Calculated properties

| crystal | system | functional | remark | quadrupole coupling C_Q of ⁶⁷Zn [MHz] |
|---|---|---|---|---|
| InGaZnO4 in the amorphous phase | Zn atom (bonded to 4 O; 2.94 Å from the defect) at an O vacancy holding two H (charge 0; as two H on metals; the missing O was bonded to 3 In and 1 Zn; nearest metals In at 2.1 Å, In at 2.3 Å, Zn at 2.3 Å, In at 2.4 Å and Zn at 2.9 Å) | LAK on r2SCAN geometries | such values missed their lab check; a learned potential made the glass; includes a lasting rearrangement of the glass | 16.9 |